We ran DFT (r2SCAN) on hexagonal HfMoN in P-62m and found that its volume per atom is 12.9 Å^3/atom.